Simulation summary

At the r2SCAN meta-GGA level, NbMoC (space group Fdd2) shows a bulk modulus of 273 GPa.
According to r2SCAN meta-GGA, Pd5AlP (space group P4/mmm) has a bulk modulus of 185 GPa.
At the r2SCAN meta-GGA level, HfIr3B4 (space group P6_3/m) shows a bulk modulus of 279 GPa.
According to r2SCAN meta-GGA, In2GaN3 (space group Cmc2_1) has a bulk modulus of 157 GPa.
At the r²SCAN+rVV10 level, Mg2Sn3O8 (space group P6_3mc) shows a bulk modulus of 135 GPa.
According to r2SCAN meta-GGA, AlAsO3 (space group R-3) has a bulk modulus of 43 GPa.
According to r2SCAN meta-GGA, La2O(CN2)2 (space group C2/c) has a bulk modulus of 99 GPa.
According to r2SCAN meta-GGA, V5Al2C3 (space group R-3m) has a bulk modulus of 200 GPa.
According to r²SCAN+rVV10, CdC4HO4N3·2H2O (space group P21/c) has a bulk modulus of 32 GPa.
At the r2SCAN meta-GGA level, Pt5ZnAs (space group P4/mmm) shows a bulk modulus of 215 GPa.
According to r²SCAN+rVV10, KGe3As3 (space group Pnma) has a bulk modulus of 21 GPa.
At the r²SCAN+rVV10 level, Ga2BiP (space group P-4m2) shows a bulk modulus of 61 GPa.
At the r²SCAN+rVV10 level, YAl3N4 (space group Cm) shows a bulk modulus of 170 GPa.
At the r²SCAN+rVV10 level, Ba19In9N9 (space group C2/m) shows a bulk modulus of 29 GPa.
At the r²SCAN+U level, Ca3Ni4Cr(SO4)8 (space group P-1) shows a bulk modulus of 71 GPa.
At the r2SCAN meta-GGA level, YNiSi (space group Pnma) shows a bulk modulus of 116 GPa.